DFT results

[DFT-r2SCAN] ZnScGaO4 in P2/m, (001) surface: ionization energy = 7.0 eV
[a learned potential, on slabs that it relaxed and DFT didn't] Re2Mn4Fe8Si4Bi5 in Cmmm, no. 65, face: (1 1 1): mean surface energy of the equilibrium shape, from slabs that a learned potential relaxed and DFT didn't = 0.87 J/m², share of the equilibrium shape on its main form of face, from slabs that a learned potential relaxed and DFT didn't = 31 %, flatness of the equilibrium shape, from slabs that a learned potential relaxed and DFT didn't = 1.04, elongation of the equilibrium shape, from slabs that a learned potential relaxed and DFT didn't = 1.12, sphericity of the equilibrium shape, from slabs that a learned potential relaxed and DFT didn't = 0.88, share of the equilibrium shape on {111}, from slabs that a learned potential relaxed and DFT didn't = 26 %
[G₀W₀@r2SCAN (with r2SCAN's spin-orbit coupling added)] α-Ga2O3 in R-3c: calculated least direct gap by G0W0 with spin-orbit coupling = 5.49 eV, calculated excess of the least direct gap over the band gap by G0W0 with spin-orbit coupling = 0.26 eV
[DFT-r2SCAN] Pt4Co5 in I4/mmm, no. 139, neutral missing Pt atom: change of the net moment by a vacancy = -0.03 μB
[r2SCAN+rVV10] LiInHfZrS6 in C2/c, (010) surface: surface energy = 0.7 J/m2
[DFT-r2SCAN] SnLi2O3 in C2/m, no. 12: calculated band gap = 4.1 eV
[a learned potential, on slabs that it relaxed and DFT didn't] Li5Ta6Se12 in P-31m: mean surface energy of the equilibrium shape, from slabs that a learned potential relaxed and DFT didn't = 0.87 J/m², share of the equilibrium shape on its main form of face, from slabs that a learned potential relaxed and DFT didn't = 48 %, flatness of the equilibrium shape, from slabs that a learned potential relaxed and DFT didn't = 2.19, elongation of the equilibrium shape, from slabs that a learned potential relaxed and DFT didn't = 1, sphericity of the equilibrium shape, from slabs that a learned potential relaxed and DFT didn't = 0.83
[DFT-r2SCAN] Mg2RhCuSb2 in P-4m2, neutral Cu vacancy: change of the net moment by a vacancy = 0.00 μB